Within PBEsol on HSE06 geometries, fluorine on the oxygen site paired with zirconium on the lanthanum site in hexagonal lanthanum sesquioxide in P-3m1 (charge -1, spin 1/2, on the O site with 6 La at a mean 2.73 Å, about C1 symmetry, nucleus: La with 7 O at 2.40 to 3.01 Å, 3.74 Å from the atom with the most spin) (remark: the cell is far too small for this state; the isotropic part lacks core polarization) is found to have an isotropic HFCC for lanthanum-139 of 18.2 MHz and an anisotropic HF constant b of ¹³⁹La (defined by A∥ = a + 2b) of 8.31 MHz.